Within r2SCAN, diffusion of Cl along the fcc Ag Σ5 (210)[001] symmetric tilt GB (remark: this method missed its lab check) is found to have a segregation energy from its most stable site in bulk Ag (negative if bound) of -0.64 eV.
Within PBEsol on rescaled r2SCAN geometries, a free-standing (001) nanofilm (thickness 1.14 nm) of tantalum monophosphide (TaP) (I4_1md) (asymmetric slab of 8 atomic layers, ordered N adlayer (9 atoms/nm²) on the Ta-terminated top surface, 300 K, transport along the lower-conductivity in-plane <100> direction) (remark: not checked against measurements; for the clean film: functionals differ widely on its moments) is found to have a ratio to the clean film's ballistic conductance (along the same crystal direction) of 0.785.
The reaction O-H* + Ti(C5Me5)(OMe)3 → O-Ti(C5Me5)(OMe)2* + MeOH (first ligand exchange) on α-Al2O3(0001) hydroxylated to 15.3 bridging OH/nm² (A_cell = 1.37 nm²) was studied in transition-state theory on HSE06-D3(BJ)//r2SCAN+rVV10 (remark: r2SCAN+rVV10 missed its lab check on barriers), where its log10 of the rate constant of crossing the barrier in s⁻¹ (from the adsorbed state, 100 °C) equals -3.8, its log10 of the rate constant of crossing the barrier in s⁻¹ (from the adsorbed state, 200 °C) equals -0.3, its log10 of the rate constant of crossing the barrier in s⁻¹ (from the adsorbed state, 300 °C) equals 1.9 and its log10 of the rate constant of crossing the barrier in s⁻¹ (from the adsorbed state, 400 °C) equals 3.5.
Within RPBE//rev-vdW-DF2, RhCl(PF3)2 adsorbed on Rh(211) precovered with 4.5 Si per nm² (1.78 nm² cell) (remark: the same calculation in rev-vdW-DF2 missed its lab check on clean surfaces; a bond is so stretched that an adsorbate may be little more than its pieces; it may split as it lands) is found to have an adsorption energy (negative if bound) of -2.50 eV.
A Ga atom (bonded to 4 O; to 5 O without the defect; 3.18 Å from the defect) at interstitial H (charge -1; as a hydroxyl; nearest metals Zn at 2.4 Å, Zn at 2.5 Å, In at 2.7 Å, In at 3.0 Å and Zn at 3.1 Å) in amorphous InGaZnO_x (In/Ga/Zn molar ratio 5/1/3) was studied in LAK on r2SCAN geometries (remark: such values missed their lab check; a learned potential made the glass; it may ionize in a larger cell; metals trap two of the electrons, and in HSE06 such forms are almost never as stable as charge +1; the sign means little, as η is near 1), where its quadrupole coupling C_Q of ⁷¹Ga equals -11.7 MHz.
The (O(i)–V(Si)) defect complex in 4H-carborundum (at the h site of Si, total magnetic moment 0 μ_B for q = 0 and 1 μ_B for q = -1) was studied in HSE06 (remark: the same atoms are lower as another defect; the spin is unsure; may be a broken-symmetry spin state; such values missed their lab check), where its emission width at 0 K (electron capture at charge 0) equals 0.28 eV and its emission width at 0 K (hole capture at charge -1) equals 0.40 eV.
Within HSE06, N on O's site near the interface of amorphous Al2O3 on amorphous InGaZnO4 (1.4 Å into the amorphous Al2O3 from interface 2, at a site bonded to 3 Al) (remark: one site in one model; a metastable level; the glass itself may hold the carrier; this method missed its lab check) is found to have a transition level above valence band of amorphous InGaZnO4 (+1/0) of 0.82 eV, a transition level below conduction band of amorphous InGaZnO4 (+1/0) of 1.80 eV, a transition level above valence band of amorphous Al2O3 (+1/0) of 0.64 eV and a transition level below conduction band of amorphous Al2O3 (+1/0) of 4.80 eV.
Within harmonic transition-state theory on rev-vdW-DF2, H2O* + Cl* → HCl* + OH* on Mo(110) predosed to 8.9 Cl per nm² (slab cell with a surface area of 1.12 nm²) (remark: this method missed its lab check on clean surfaces' barriers; the layer rearranges into a higher form than its reference, and a lower one may exist) is found to have a log10 of the forward rate constant in s⁻¹ (200 °C, per site at unit coverages) of 4.0, a log10 of the forward rate constant in s⁻¹ (300 °C, per site at unit coverages) of 4.9, a log10 of the forward rate constant in s⁻¹ (400 °C, per site at unit coverages) of 5.5 and a log10 of the backward rate constant in s⁻¹ (300 °C, per site at unit coverages) of 5.0.